Ga2In3As3Sb2 (I-4m2) was studied in PET-MAD-S 1.6 (machine-learned potential), where its Hill-averaged shear modulus GH equals 27.10 GPa, its VRH Young's modulus equals 69.33 GPa, its stiffness matrix element C11 equals 92.64 GPa, its stiffness matrix element C12 equals 22.97 GPa, its stiffness matrix element C13 equals 40.52 GPa and its stiffness matrix element C33 equals 77.76 GPa.